Calculated properties

Q: What does PET-OMat-S (machine-learned potential) give for IrAgSn₄ (P4/mmm) (remark: without LO-TO splitting)?
A: The highest optical phonon frequency at Γ is 144 1/cm.

Q: What does GGA-PBEsol give for Mg₄CdTe₅ (I4̄m2) (remark: without LO-TO splitting)?
A: The highest optical phonon frequency at Γ is 280 1/cm.

Q: What does SOGGA give for SrMgSb (I4/mmm) (at a pressure of 4 GPa) (remark: without LO-TO splitting)?
A: The highest optical phonon frequency at Γ is 256 1/cm.

Q: What does PET-OMAD-S (machine-learned potential) give for Ba₂AgCuS₄ (C2/m) (in the Sr₂AgCuS₄ lattice) (remark: without LO-TO splitting)?
A: The highest optical phonon frequency at Γ is 411 1/cm.

Task: estimate the r²SCAN result for Pb4SnTe5 (R-3m) (remark: without LO-TO splitting).
Answer: highest optical phonon frequency at Γ 127 1/cm

Task: estimate the LDA result for Zn₂GaPN₄ (I4̄) (remark: without LO-TO splitting).
Answer: highest optical phonon frequency at Γ 879 1/cm

Q: What does r²SCAN give for LaIrSb₂ (P4/nmm) (remark: without LO-TO splitting)?
A: The highest optical phonon frequency at Γ is 181 1/cm.

Q: What does GGA-PBEsol give for Pd₄S (P4̄2₁c) (ε = +3.6% along [100], all other strain components zero) (remark: without LO-TO splitting)?
A: The highest optical phonon frequency at Γ is 307 1/cm.